| formula | space group | case | method | remark | on-site force constant along the stiffest axis (all other atoms fixed) [eV/Å²] | middle eigenvalue of the on-site force-constant matrix with all other atoms held fixed [eV/Å²] | on-site IFC (softest axis, other atoms fixed) [eV/Å²] |
|---|---|---|---|---|---|---|---|
| zinc-blende CdTe | F-43m | F on Te's site next to a vacancy of Cd, charge +1, Cs symmetry, atom: the defect's F, with 2 Cd as neighbours | r²SCAN | the structure may be metastable in r2SCAN | 8.57 | 2.24 | 0.81 |
| zincite (ZnO) | - | substitutional S on the O site next to substitutional N on the O site, charge +2, C1 symmetry, atom: the defect's S, with 1 N and 3 Zn as neighbours | r²SCAN | - | 21.1 | 11.6 | 6.95 |